Q: What does DD-r2SCAN give for S on Si's site next to a vacancy of Si in diamond cubic Si (Fd-3m) (net spin 1 μB at charge +1 and 0 μB at charge 0) (remark: the spin is unsure)?
A: The (+/0) charge transition level above the VBM is 0.60 eV and the (+/0) charge transition level below the CBM is 0.55 eV.

Q: What does HSE06 on r2SCAN geometries give for an In atom (bonded to 5 O; 4.00 Å from the defect) at an O vacancy (charge 0; the missing O was bonded to 1 In, 1 Ga and 2 Zn; nearest metals Ga at 1.7 Å, Zn at 1.9 Å, Zn at 2.0 Å, In at 2.9 Å and Ga at 3.2 Å) in a-InGaZnO (In:Ga:Zn = 4:2:3) (remark: such values missed their lab check, which had only other elements; a learned potential made the glass)?
A: The ¹¹⁵In nuclear quadrupole coupling constant (C_Q) is -202 MHz.

Q: What does HSE06 on r2SCAN geometries give for a Zn atom (neighbours O at 1.93, 2.10 and 2.13 Å; H at 1.62 Å; nearest metal Zn at 2.87 Å; 1.62 Å from the defect) at an O vacancy holding two H (charge +2; as one H on metal and a hydroxyl; the missing O was bonded to 3 Zn; nearest metals Zn at 1.8 Å, Zn at 2.2 Å, Zn at 2.5 Å, Zn at 3.2 Å and In at 3.7 Å) in a-InGaZnO4 (cooling rate 270 K/ps) (remark: such values missed their lab check; a learned potential made the glass; the sign means little, as η is near 1)?
A: The C_Q (e²qQ/h) of ⁶⁷Zn is -29.3 MHz and the η (EFG) is 0.89.

Q: What does CCSD(T)//ωB97X-D3(BJ) give for the gas-phase ion-pair formation e⁻ + Mo(CO)(NH3) → Mo(NH3)⁻ + CO⁺ + e⁻ (remark: not checked against measurements)?
A: The 0 K thermochemical limit for the reaction is 14.81 eV.

Task: estimate the rev-vdW-DF2 result for the reaction Ti(N(CH3)2)2Cl* → Ti(N(CH3)2)2* + Cl* on N/Ti-terminated TiN(100) (remark: this method puts whole depositions too far uphill).
Answer: reaction energy relative to isolated adsorbed species, without coadsorbate interactions 0.78 eV

Q: What does HSE give for the tetragonal (P42/nmc) phase of Hf0.5Zr0.5O2 doped with Mg on 6.25% of cation sites, with 3.12% of the O sites vacant for charge compensation (relaxed lattice parameters and positions (zero stress), one Hf15Zr15Mg2O62 SQS, no configurational averaging) (remark: not checked against measurements; the tetragonal cell is distorted, and is tetragonal only on average)?
A: The smallest of the three pseudocubic lattice parameters is 5.082 angstrom, the intermediate pseudocubic lattice parameter is 5.082 angstrom and the length of the longest pseudocubic cell edge is 5.158 angstrom.

Task: estimate the optB88-vdW//rev-vdW-DF2 result for CH3CH(ads) → CH3(ads) + CH(ads) on Mo(111) (remark: not checked against measurements).
Answer: reaction energy relative to isolated adsorbed species, without coadsorbate interactions -0.49 eV

Q: What does r2SCAN+rVV10 give for the band of the Hf-O stretch of O bonded to C and Hf (one mode per cell) at the reacting site after the step O-H* + Hf(MeCp)2Me(OMe) → O-Hf(MeCp)2(OMe)* + CH4 on OH-terminated α-Al2O3(0001) with 15.3 bridging OH nm⁻² (cell covering 1.4 square nanometres) (remark: such values missed their lab check in r2SCAN+rVV10; the product may have lower forms; less sure, as it couples to atoms that were held)?
A: The ω_harm is 416 1/cm and the harmonic frequency with H replaced by D is 393 1/cm.

Task: estimate the HSE06-D3(BJ) on r2SCAN+rVV10 geometries result for a parallel bilayer of GaSe-type AlTe on InSe in AbbA AbbA stacking (anion positions in capital letters, lowest plane first, strained to remove the lattice mismatch) (remark: not checked against measurements).
Answer: electrostatic potential jump from the vacuum below to the vacuum above 41.6 mV

Q: What does RPBE on r2SCAN geometries give for the coherent twin boundary with (111) as the twin plane in cubic Rh (Fm-3m) (remark: not checked against measurements)?
A: The fault energy per unit area is 92.5 mJ/m².

Task: estimate the B2GP-PLYP-D3(BJ)//ωB97X-D3(BJ) result for the gas-phase DEA pathway from MoO(NH2)2 to the fragment anion NH2⁻ and its neutral counterpart MoO(NH2) (remark: not checked against measurements; a ground state's spin is unsure).
Answer: 0 K thermochemical limit for the reaction 3.08 eV

Task: estimate the scalar-relativistic Hartree-Fock result for a pair of neutral B and Re atoms in vacuum (lowest state found, referenced to the free atoms) (remark: not checked against measurements; lacks spin-orbit coupling, which matters here).
Answer: energy relative to the separated atoms at R = 0.7 Å 193.7 eV, energy relative to the separated atoms at R = 0.8 Å 115.2 eV, energy relative to the separated atoms at R = 0.9 Å 69.99 eV, energy relative to the separated atoms at R = 1 Å 42.23 eV, energy relative to the separated atoms at R = 1.1 Å 25.86 eV and energy relative to the separated atoms at R = 1.2 Å 15.59 eV

Q: What does r2SCAN+rVV10//rev-vdW-DF2 give for the surface reaction SiFI_ads → SiF_ads + I_ads on C54-type TiSi2(131) terminated by both Si and Ti atoms (axis convention a < b < c) (remark: not checked against measurements)?
A: The reaction energy relative to isolated adsorbed species, without coadsorbate interactions is -0.22 eV.

Task: estimate the RPBE//r2SCAN+rVV10 result for the reaction Cu(DME)* + 2 Cl* → Cu vacancy + CuCl2(DME)(g) (DME = 1,2-dimethoxyethane) at a top Cu atom (originally bonded to 4 Cl) on (001) CuCl2 surface (simulation cell with a 1.67 nm² cross-section parallel to the surface) (remark: not checked against measurements; a lower magnetic state may exist; a state may be metastable; its electronic state is in doubt).
Answer: desorption energy of the etching product 0.06 eV

Task: estimate the B2GP-PLYP-D3(BJ)//ωB97X-D3(BJ) result for the gas-phase ion-pair formation e⁻ + CuF(vtms) → Cu(vtms)⁺ (rearranged) + F⁻ + e⁻ (vtms: vinyltrimethylsilane) (remark: not checked against measurements).
Answer: 0 K thermochemical limit for the reaction 7.90 eV

Task: estimate the ωB97M-V//ωB97X-D3(BJ) result for gaseous SnMe2(CF3)⁺ (cation of: dimethyl(trifluoromethyl)tin).
Answer: ground-state 2S + 1 value 1